compound	space group	functional	remark	energy above the convex hull [meV atom⁻¹]	density ρ [g/cm³]	total mag. moment w/o 4f contribution [μB per formula unit]
Rb2Er2PaTe6	C2/m	r2SCAN+rVV10	4f levels left out	5	5.76	1